DFT results

According to HSE06, La₂Si₃O₉ (space group P6₃/m, #176) has a calculated band gap of 6.11 eV. At the HSE06 level, LiTaSiO₅ (space group P2₁/c, #14) shows a calculated band gap of 5.53 eV. According to r²SCAN, SrNb6O16 (space group Cm) has a calculated band gap of 2.64 eV. According to r²SCAN, Ca4ThGe3 (space group P-31m) has a calculated band gap of 0.00 eV. At the r²SCANh level, CrRu₁₂Ge₁₀As (space group P3, #143) shows a calculated band gap of 0.51 eV. At the HSE06 level, Ba₂PdHfO₅ (space group P4/mmm, #123) shows a calculated band gap of 3.31 eV. At the HSE06 level, ThHf₂O₆ (space group P-31m, #162) shows a calculated band gap of 6.20 eV. According to HSE06, Ba₁₂SrO₆(O₂)₇ (space group R-3, #148) has a calculated band gap of 5.03 eV. At the HSE06 level, K₇Sc₂In₇O₁₆ (space group R3m, #160) shows a calculated band gap of 2.82 eV. According to HSE06, RbB4CN3 (space group Cmcm) has a calculated band gap of 2.28 eV. At the PBE0 level, Li10SrLa4Al4SiO20 (space group Cm) shows a calculated band gap of 7.31 eV. According to HSE06, RhSnCl5 (space group P212121) has a calculated band gap of 3.26 eV.